Simulation summary

Crystal & Space group & Theory & Elastic shear modulus [GPa] & Elastic modulus (E) [GPa] & lab value \\
\hline
ScBeON & P3m1 & r2SCAN & 109 & 275 & - \\
CuB2O4 & C2/c & r2SCAN+U & 97 & 252 & - \\
Mn2CN & P-6m2 & r2SCAN & 160 & 372 & - \\
FeAgRbF₆ & Pnma & r2SCAN+U & 28 & 74 & - \\
Fe₅Nb₂Zr & R3m & r2SCAN & 80 & 204 & - \\
TiO₂ & Pnma & r2SCAN & 23 & 53 & TiO2 (rutile, P42/mnm): shear modulus = 115 GPa; TiO2 (tetragonal): Young's modulus = 283 GPa \\
Nb₅Sr₇O₁₈ & P2₁/c & PBEsol & 71 & 183 & - \\
Pb₄Pd₄VZr₃ & P4̄3m & r2SCAN & 43 & 115 & - \\